Within r²SCAN, monoclinic Zn2Au5Sr5 (#12) is found to have a 5d orbital population per Au atom (occupied states) of 9.9, a DOS-weighted average of E − E_F over occupied Au 5d states of -4.70 eV, a 3d orbital population per Zn atom (occupied states) of 10 and a DOS-weighted average of E − E_F over occupied Zn 3d states of -7.75 eV.